CuSiO3 in Pmma, no. 51, Se substituting for Cu, site fraction 1/8 / r2SCAN+rVV10 (remark: not the ground state) / lattice constant a: 8.537 Å / lattice constant b: 2.848 Å / lattice constant c: 4.780 Å / mean distance from the doped site to its 4 nearest neighbours: 2.059 Å / change in volume per atom: 3.530 %
Pd6Ti2HfMg3 in Cmmm, no. 65 / MACE-MPA-0 (machine-learned potential) / shear modulus (Hill average): 26.88 GPa / Young's modulus (Hill average): 72.95 GPa / highest zone-centre vibration of the computed cell: 253.2 cm⁻¹ / Poisson's ratio (Hill average): 0.357 / longitudinal speed of sound in a polycrystal: 3.843 km/s / transverse speed of sound in a polycrystal: 1.813 km/s
H3OBr in R3m, no. 160, Cl substituting for O, site fraction 1/9 / MVS / calculated widest gap near the Fermi level: 5.362 eV / calculated gap between filled and empty levels: 0.000 eV
TiBaO3(001) surface in P2_1/m, no. 11, film thickness 6.3 Å / GW (G₀W₀@r2SCAN) (remark: doubtful) / calculated smallest direct gap: 6.442 eV [experiment: bulk TiBaO3 (tetragonal, P4mm): smallest direct gap 3.05 eV (single crystal, 298 K, from k^2 extrapolation, optical absorption edge)]
B6C in R-3m, Zn substituting for B (next to 1 C), 1 in 48 / r2SCAN / substitution energy: 3.79 eV
Cu3Au in P6_3/mmc, no. 194, Li substituting for Cu, site fraction 1/18 / PBEsol / density of states within about 0.4 eV of the Fermi level: 0.321 states/eV per atom
AgRbO2(100) surface in Cmcm, no. 63, film thickness 4.6 Å / HSE06 / ionization potential: 4.47 eV
MgFeO2 in P4/mmm / PBEsol+SOC / density of states within about 0.4 eV of the Fermi level: 0.581 states/eV per atom / largest spin moment on one atom: 3.569 μB / largest orbital moment on one atom, in size: 0.078 μB
Ta in P63/mmc, (0001) surface, 13.7 Å film / PBEsol / density of states within about 0.2 eV of the Fermi level: 1.036 states/eV per atom
InAuTe2, neutral Au-site vacancy in a sheet, calculated in a cell of 32 atoms / vdW-DF-C09 / net spin moment of the cell: 1 μB / largest spin moment on one atom: 0.406 μB
CdLiKO2 in C2/m, no. 12 / r2SCAN / shear modulus (Hill average): 19.67 GPa / Young's modulus (Hill average): 52.76 GPa / Poisson's ratio (Hill average): 0.341 / longitudinal speed of sound in a polycrystal: 4.438 km/s / transverse speed of sound in a polycrystal: 2.178 km/s / elastic Debye temperature: 293.6 K
Ni5Fe4Mn in P4/m, no. 83 / PBEsol+DMFT / largest lasting moment of a d shell in the paramagnet: 3.016 μB / largest instantaneous moment of a d shell: 3.319 μB